formula	space group	system	method	result
FeCo4Ni3	R3m	-	MEAM (force field)	bulk modulus 211 GPa
Co5NiCu2	Pmm2	Fe substituting for Co (next to 8 Co and 4 Cu), 1 in 20	HISS	density of states within about 0.4 eV of the Fermi level 0.209 states/eV per atom; spin polarisation near the Fermi level 1.61 %; net spin moment of the cell 42.84 μB; largest spin moment on one atom 3.391 μB
BaRhIrSn2	P4/nmm	(100) facet, film thickness 4.6 Å	vdW-DF-cx	work function 3.02 eV
monoclinic HfO2	P21/c	In substituting for Hf, 1 in 8	r²SCAN	net spin moment of the cell 1 μB; largest spin moment on one atom 0.186 μB